## GeSi2N4 (Pm), at 6 GPa
GGA-PBEsol results
m_e*: 0.43 m_0

## Cd5MgS5Se (P3m1), at 0.5 GPa
r2SCAN+rVV10 results
m_e*: 0.17 m_0

## ordered Al0.5Ga1.5O3 (R3)
GGA-PBEsol results
m_e*: 0.27 m_0

## YSc5GaN7 (Cm), +2.4% biaxial strain in the (001) plane, other dimensions held
GGA-PBEsol results
remark: doubtful: the gap is so narrow that the bands may be inverted
m_e*: 0.27 m_0

## Mg2ZnO3 (I4/mmm)
GGA-PBEsol results
m_e*: 0.29 m_0

## PbGeSSe (Pmn2_1), +1.5% shear strain between [001] and [100]
GGA-PBEsol results
m_e*: 0.16 m_0

## GeSn2SiO8 (Cmm2)
r²SCAN results
m_e*: 0.26 m_0

## Pb2HfZrO6 (I4mm)
PBEsol+U results
m_e*: 0.32 m_0

## ScGa3O6 (Cm)
GGA-PBE results
m_e*: 0.30 m_0

## SnGeSiN4 (I2_12_12_1)
TASK results
m_e*: 0.28 m_0

## ordered Sn0.25Ge0.75O2 (C2/m), -0.5% uniaxial strain along [001]
RPBE results
m_e*: 0.24 m_0

## NaOH (Pbcm), +1.5% biaxial strain in the (010) plane, other dimensions held
mBJ results
m_e*: 0.60 m_0

## MgZnSn2O6 (R3)
PBE+D3 results
m_e*: 0.21 m_0

## ScCu2GaO4 (P-3m1), +3% biaxial strain in the (0001) plane
r²SCAN results
m_e*: 0.49 m_0

## In2AlGaN4 (Cm), -0.5% biaxial strain in the (100) plane
GGA-PBEsol results
m_e*: 0.12 m_0

## Sc2O2S (P6_3/mmc), +0.5% uniaxial strain along [1-100]
GGA-PBE results
m_e*: 0.80 m_0

## CrMoO6 (P2_1/m), -2.25% biaxial strain in the (001) plane
rev-vdW-DF2 results
m_e*: 1.26 m_0

## HfGeSiO6 (P2)
DFT-LDA results
m_e*: 0.65 m_0

## h-BN (P63/mmc), +2% biaxial strain in the (0001) plane, other dimensions held
r²SCAN results
m_e*: 0.54 m_0

## TiO2 (P3_221)
LDA+U results
m_e*: 1.40 m_0
expt.: TiO2 (anatase, I41/amd): electron mass 1 m_e (smallest effective mass, slightly oxygen-deficient)

## ZrO2 (P4_2/nmc)
GGA-PBE results
m_e*: 0.79 m_0

## GeZrTi2O8 (I-4m2), on the lattice of HfZrTi2O8
GGA-PBEsol results
m_e*: 0.87 m_0

## low quartz (SiO2), -0.5% biaxial strain in the (0001) plane
r²SCAN results
remark: doubtful: the differences between the cells may be largely numerical noise or rounding
m_e*: 0.49 m_0
expt.: SiO2 (amorphous): electron mass 0.5 m_e (film, tunnelling effective mass, thermally grown thin oxide, Fowler-Nordheim tunnelling)

## ScAlIn2O6 (R3), -4.5% uniaxial strain along [0001], other dimensions held
GGA-PBEsol results
m_e*: 0.33 m_0

## Na2Be3S4 (P-6m2)
GGA-PBEsol results
m_e*: 0.56 m_0

## Pb2ScTaS6 (C2/m), +0.5% uniaxial strain along [100]
GGA-PBE results
remark: doubtful
m_e*: 0.45 m_0

## GaAl5P2Sb4 (Cm), +1.5% uniaxial strain along [010]
GGA-PBEsol results
m_e*: 0.26 m_0

## As, sheet, +1% uniaxial strain in its plane, at right angles to a shortest lattice vector
revTPSS results
m_e*: 0.39 m_0

## cubic CaHfO3
GGA-PBEsol results
m_e*: 0.49 m_0

## Pb2HfTiO6 (P4mm)
GGA-PBE results
remark: doubtful
m_e*: 0.50 m_0

## Ba2SrTi3O9 (Cmmm), +3% biaxial strain in the (001) plane, other dimensions held
GGA-PBEsol results
m_e*: 0.60 m_0

## KNaZn2F6 (Fm-3m), +3% uniaxial strain along [001], other dimensions held
LAK results
m_e*: 0.46 m_0